First-principles data

compound  symmetry  system  method  remark  ⁹¹Zr dipolar hyperfine term T (A∥ = a_iso + 2T) [MHz]
monoclinic zirconia  P21/c, #14  Cr replacing Zr, charge +1, spin 1/2, about C1 symmetry, nucleus: Zr with 7 O at 2.06 to 2.31 Å, 3.33 Å from the atom with the most spin  HSE06  hardly checked against measurements for such a metal; the isotropic part lacks core polarization  -1.03